Calculated properties

Formula, Case, Functional, Y(5s) character of the attached electron's orbital at the anion's equilibrium geometry [%], Y(4d) character of the attached electron's orbital at the anion's equilibrium geometry [%], Share of the attached electron's orbital in the relaxed anion not accounted for by the isolated atoms' occupied shells [%], Root-mean-square orbital radius r_rms of the excess electron (relaxed anion) [Å]
gaseous YCl2(NHtBu), name: (tert-butylamido)dichloroyttrium, ωB97M-V//ωB97X-D3(BJ), 45, 28, 22, 2.3